{"formula": "the aqueous reaction H2O2 + Sn(OH)3(NHSnF3) → SnF3(OOH) + Sn(OH)3(NH2)", "case": "undissociated molecules at 1 mol/L in pure water, no explicit solvent", "xc": "DLPNO-CCSD(T)/CBS//B3LYP-D4 plus ωB97M-V/SMD solvation", "remark": "checked against only a few measurements", "ΔG_rxn at 25 °C [kJ/mol]": 31.2}
{"formula": "the aqueous reaction CH3COOH + Si(OH)3(N(SiH3)2) → Si(OH)3(OC(O)(CH3)) + SiH3(NHSiH3)", "case": "undissociated molecules at 1 mol/L in pure water, no explicit solvent", "xc": "PBE0-D3(BJ)/SMD//B3LYP-D4", "remark": "checked against only a few measurements", "ΔG_rxn at 25 °C [kJ/mol]": -12.4}
{"formula": "aqueous reaction S(O)2(OH)(OOH) + H14Si9 (SMILES [SiH2]1[SiH]2[SiH2][SiH]3[SiH2][SiH]1[SiH2][SiH]3[SiH2]2) → H2SO4 + H14OSi9 (SMILES O[Si]12[SiH2][SiH]3[SiH2][SiH]([SiH2][SiH]1[SiH2]3)[SiH2]2)", "case": "undissociated species, c = 1 mol/L, pure H2O as implicit solvent only", "xc": "ωB97M-V/C-PCM//B3LYP-D4", "remark": "checked against only a few measurements", "ΔG_rxn at 25 °C [kJ/mol]": -413.2}
{"formula": "process H₂O + Ta(O)(OH)₂(NHTa(O)(OH)₂) → Ta(O)(OH)₂(NH₂) + Ta(O)(OH)₃ in the aqueous phase", "case": "undissociated species, c = 1 mol/L, pure H2O as implicit solvent only", "xc": "DLPNO-CCSD(T)/CBS//B3LYP-D4 plus ωB97M-V/SMD solvation", "remark": "checked against only a few measurements", "ΔG_rxn at 25 °C [kJ/mol]": -41.9}